Sr2CaWO6 (space group No. 59) was studied in GGA-PBEsol (remark: doubtful), where its harmonic average of the effective mass of holes over crystal directions equals 1.626 m_e. Within GGA-PBE, paraelectric LiNbO3 (space group R-3c) is found to have a harmonic average of the effective mass of holes over crystal directions of 1.830 m_e. Within DFT-LDA, Mg2Hg3O5 (space group Imm2) (remark: doubtful: the gap is so narrow that the bands may be inverted) is found to have a harmonic average of the effective mass of holes over crystal directions of 3.432 m_e. A sheet of ZrTi2S6 was studied in GGA-PBEsol (remark: doubtful: the gap is so narrow that the bands may be inverted), where its harmonic average of the effective mass of holes over crystal directions equals 0.156 m_e. Within GGA-PBE, a sheet of HfSSe is found to have a harmonic average of the effective mass of holes over crystal directions of 0.219 m_e. Within r²SCAN, K2PtC2 (space group No. 164) (remark: doubtful) is found to have a harmonic average of the effective mass of holes over crystal directions of 0.477 m_e. Within PBE+D3(BJ), ordered In0.25Ga0.75Se (space group No. 156) is found to have a harmonic average of the effective mass of holes over crystal directions of 0.188 m_e. Within mBJ, Mg2SSe (space group R-3m) (+2.4% biaxial strain in the (11-20) plane) is found to have a harmonic average of the effective mass of holes over crystal directions of 0.507 m_e. MgLa2TiO6 (space group No. 123) was studied in GGA-PBE, where its harmonic average of the effective mass of holes over crystal directions equals 0.992 m_e. SrFBr (space group No. 129) (with the lattice vectors of SrFCl) was studied in rev-vdW-DF2, where its harmonic average of the effective mass of holes over crystal directions equals 1.023 m_e. B3NP2 (space group No. 156) (uniaxial strain ∥ [11-20]: +1.5%, transverse dimensions constant) was studied in GGA-PBE, where its harmonic average of the effective mass of holes over crystal directions equals 0.354 m_e, its strain energy equals 2.356 meV per atom and its uniaxial tensile stress (negative in compression) equals 5.174 GPa. TiTeO4 (space group No. 65) was studied in GGA-PBE, where its harmonic average of the effective mass of holes over crystal directions equals 1.986 m_e.